Computed values

Task: estimate the DFT-r2SCAN result for La₂PdO₄ in #130 (at a temperature of 600 K).
Answer: frequency ω at which the normalized cumulative κ_L reaches 50% 47 cm-1 and frequency ω at which the normalized cumulative κ_L reaches 90% 131 cm-1

Q: What does r2SCAN+rVV10 give for CaAgSb in #186 (remark: without LO-TO splitting)?
A: The highest Γ-point phonon frequency is 223 cm-1.

Task: estimate the HSE06 with spin–orbit coupling result for mobile holes (h⁺) in Zn₂NF (zinc nitride fluoride) in #33.
Answer: S (900 K, doping 1e+18 cm⁻³) 817 uV/K, S (900 K, doping 1e+19 cm⁻³) 618 uV/K, S (900 K, doping 1e+20 cm⁻³) 420 uV/K and S (900 K, doping 1e+21 cm⁻³) 221 uV/K

Task: estimate the r2SCAN with spin–orbit coupling result for mobile holes (h⁺) in erniggliite (Tl₂SnAs₂S₆) (remark: The undoped crystal's own electrons and holes change the coefficient by 10 μV/K or more up to 10¹⁸ per cm³ at 900 K, and the second set's often at heavier doping and lower temperature too. Those values hang on the gap, and on giving electrons and holes the same relaxation time. r2SCAN usually makes a gap too narrow. HSE06 gives these bands a gap of 1.64 eV).
Answer: S (300 K, doping 1e+18 cm⁻³) 687 uV/K, S (300 K, doping 1e+19 cm⁻³) 489 uV/K, S (300 K, doping 1e+20 cm⁻³) 292 uV/K and S (300 K, doping 1e+21 cm⁻³) 112 uV/K

Task: estimate the DFT-r2SCAN result for Na₂Pr₄O₂Cl₉ in #11.
Answer: avg. on-site spring constant k of Na 26 N/m, avg. on-site spring constant k of Pr 162 N/m, avg. on-site spring constant k of O 155 N/m and avg. on-site spring constant k of Cl 55 N/m

Task: estimate the DFT-r2SCAN result for Sr₂AlO₃F in #129.
Answer: strontium phonon band centre 156 cm-1, aluminum phonon band centre 432 cm-1, oxygen phonon band centre 431 cm-1 and fluorine phonon band centre 198 cm-1

Q: What does HSE06 with spin–orbit coupling give for Hg₂P₃Cl in #15?
A: The undoped electrical conductivity over relaxation time along the best-conducting direction at 900 K is 0.00017 ×10¹⁸ per Ω m s, the second-largest eigenvalue of the σ/τ tensor at zero doping and 900 K is 0.00014 ×10¹⁸ per Ω m s and the σ_3/τ (undoped, 900 K) is 0.00012 ×10¹⁸ per Ω m s.

Q: What does DFT-r2SCAN give for CsLi(NH₂)₂ in #180?
A: The maximum energy harvesting figure of merit is 1.2 GPa.